First-principles data

PBEsol run on Ti₄S₄TeSe₃, 2D slab (remark: doubtful: the cell and its end members may not have kept one structure) finished: ΔE_mix vs. isostructural 2D TiSSe and 2D TiSTe = -1.042 meV/atom